Computed values

VCoGe in F-43m, No. 216 was studied in PET-OMat-S (machine-learned potential), where its G_VRH equals 74.57 GPa, its Young's modulus (Voigt–Reuss–Hill average) equals 194.2 GPa, its elastic constant C11 equals 260.4 GPa, its elastic constant C12 equals 115.6 GPa, its elastic constant C44 equals 76.07 GPa and its Poisson's ratio (Hill) equals 0.302.